{"formula": "hydroxylated α-cristobalite SiO2(101) (single silanols, 4.9 OH/nm²)", "case": "reaction O-BH2* + H2O → O-BH(OH)* + H2 (co-reactant's ligand exchange; following O-H* + BH3 → O-BH2* + H2; the grafted B is bonded to one O of the surface), 1.63 nm² cell", "xc": "r2SCAN+rVV10", "ΔE_ZPE for the forward barrier from the adsorbed state [eV]": -0.15, "change in zero-point energy from the separated reactants to the transition state [eV]": 0.04, "ΔE_ZPE for reactant adsorption before reaction [eV]": 0.19, "ΔZPVE from isolated reactants to isolated products [eV]": -0.13}
{"formula": "Ge(100)-(2×1) with one SH and one H per dimer, all SH on the same side of the dimer row", "case": "reaction S-H* + TiCl4 → S-TiCl3* + HCl (first ligand exchange), 1.28 nm² cell", "xc": "r2SCAN+rVV10", "zero-point correction to E_a from the adsorbed state [eV]": -0.08, "ΔE_ZPE of the TS with respect to the separated reactants [eV]": -0.05, "ΔE_ZPE of adsorption, prior to reaction [eV]": 0.03, "difference in zero-point energy between the separated products and the separated reactants (products minus reactants) [eV]": -0.05}